Simulation summary

formula, symmetry, method, result
orthorhombic Sr2TaN3, "Cmc21, #36", DFT-HSE06, calculated least direct gap 3.48 eV; calculated band gap with spin-orbit coupling 3.28 eV; calculated least direct gap with spin-orbit coupling 3.47 eV
triclinic CsSnSe3, "P-1, #2", DFT-HSE06, calculated least direct gap 2.14 eV; calculated band gap with spin-orbit coupling 1.89 eV; calculated least direct gap with spin-orbit coupling 2.10 eV
PbZn2Br6, C2/c, r2SCAN+rVV10, calculated least direct gap 3.47 eV; calculated band gap with spin-orbit coupling 2.99 eV
Sr2BiRhO6, C2/m, DFT-HSE06, calculated least direct gap 1.17 eV; calculated band gap with spin-orbit coupling 1.02 eV; calculated least direct gap with spin-orbit coupling 1.20 eV
monoclinic MnP4O12, "P21/c, #14", DFT-HSE06, calculated least direct gap 2.75 eV
orthorhombic BaBr2·H2O, "Pnma, #62", DFT-HSE06, calculated least direct gap 5.66 eV; calculated band gap with spin-orbit coupling 5.52 eV; calculated least direct gap with spin-orbit coupling 5.52 eV
Na3Cr2P3S12, P21/c, DFT-HSE06, calculated least direct gap 2.95 eV
orthorhombic K3PaSe4, "Cmmm, #65", r2SCAN+rVV10, calculated least direct gap 1.48 eV; calculated band gap with spin-orbit coupling 1.12 eV
monoclinic Na8As2S, "C2/m, #12", DFT-r2SCAN, calculated least direct gap 0.76 eV
monoclinic C4H7BF2N2O2, "P21/c, #14", DFT-HSE06, calculated least direct gap 4.30 eV; calculated band gap with spin-orbit coupling 4.30 eV
K2MoO4, C2/m, DFT-HSE06, calculated least direct gap 6.02 eV; calculated band gap with spin-orbit coupling 5.87 eV
C11H13N2O5PZn, P21, DFT-HSE06, calculated least direct gap 4.27 eV; calculated band gap with spin-orbit coupling 4.24 eV
triclinic C19H12O2S, "P-1, #2", DFT-HSE06, calculated least direct gap 1.98 eV; calculated band gap with spin-orbit coupling 1.98 eV
monoclinic LiB5O7(OH)2, "P21/c, #14", DFT-HSE06, calculated least direct gap 7.97 eV; calculated band gap with spin-orbit coupling 7.97 eV
monoclinic FePO4, "Pc, #7", DFT-HSE06, calculated least direct gap 4.38 eV
monoclinic SrSnSiO5, "C2/c, #15", GW (G₀W₀@r2SCAN), calculated least direct gap 6.28 eV; quasiparticle weight at valence top 0.79; quasiparticle weight at conduction bottom 0.85; calculated band gap with spin-orbit coupling 6.06 eV; calculated least direct gap with spin-orbit coupling 6.28 eV
orthorhombic FrAuNpTe3, "Cmcm, #63", r2SCAN+rVV10, calculated least direct gap 0.64 eV; calculated band gap with spin-orbit coupling 0.60 eV
orthorhombic Y2Zr2S7, "Imm2, #44", DFT-HSE06, calculated least direct gap 0.74 eV; calculated band gap with spin-orbit coupling 0.58 eV; calculated least direct gap with spin-orbit coupling 0.73 eV
α-HIO3, -, GW (G₀W₀@r2SCAN), calculated least direct gap 5.28 eV; quasiparticle weight at valence top 0.77; quasiparticle weight at conduction bottom 0.81; calculated band gap with spin-orbit coupling 5.02 eV; calculated least direct gap with spin-orbit coupling 5.09 eV
monoclinic Ba2TaVS6, "C2/m, #12", DFT-HSE06, calculated least direct gap 1.32 eV; calculated band gap with spin-orbit coupling 1.31 eV
trigonal Mn2AtCl3, "P-3m1, #164", DFT-HSE06, calculated least direct gap 3.43 eV; calculated band gap with spin-orbit coupling 2.82 eV
monoclinic Na2Li2ZnTeO6, "C2, #5", DFT-HSE06, calculated least direct gap 4.58 eV; calculated band gap with spin-orbit coupling 4.44 eV; calculated least direct gap with spin-orbit coupling 4.59 eV
monoclinic TlMgTiCl6, "Cc, #9", r2SCAN+U+rVV10, calculated least direct gap 1.71 eV; calculated band gap with spin-orbit coupling 1.70 eV
monoclinic Cu4NiGe2S7, "C2, #5", DFT-HSE06, calculated least direct gap 1.31 eV